Computed values

r2SCAN+rVV10 run on alpha-GeSe, Ta replacing Ge finished: distance from the Ta atom to its nearest neighbour, Se (charge -1) = 2.57 Å, displacement of the Ta atom from the lattice site (charge -1) = 0.86 Å, distance from the Ta atom to its nearest neighbour, Ge (charge -2) = 2.55 Å, displacement of the Ta atom from the lattice site (charge -2) = 0.90 Å